compound & space group & system & functional & electron effective mass [electron masses] \\
\hline
orthorhombic ScInN$_2$ & Pmm2, No. 25 & biaxially strained by +1.5% in the (001) plane & DFT (PBEsol) & 0.19 \\